| Formula | Case | Functional | Remark | Energy change on ligand uptake [eV] |
|---|---|---|---|---|
| fluorinated (-111)-oriented slab of monoclinic ZrO<sub>2</sub> with 18.0 × 10¹⁴ fluorine atoms per cm² | reaction ZrCl* + F* + HCl(g) → ZrCl2* + HF(g) at a top Zr atom (originally bonded to 6 F; already out on the surface, 6.4 Å from its lattice site), 1.33 nm² supercell with the surface rebuilt | r²SCAN+rVV10 | not checked against measurements; the surface has many rebuilt forms, and lower ones may exist; the surface is metastable, as it has a lower form | 0.25 |
| amorphous GaF3 | reaction Ga(C2H5)* + F* + Zn(C2H5)2(g) → Ga(C2H5)2* + ZnF(C2H5)(g) at a top Ga atom (originally bonded to 5 F), 1.39 nm² cell | RPBE//r²SCAN+rVV10 | not checked against measurements; a state may be metastable; one site of one small amorphous model | 0.56 |
| amorphous-phase AlF<sub>3</sub> | reaction Al(CO)* + CO(g) → Al(CO)2* at a top Al atom (originally bonded to 5 F), 1.39 nm^2 surface supercell | r²SCAN+rVV10 | not checked against measurements; a state may be metastable; one site of one small amorphous model | 0.09 |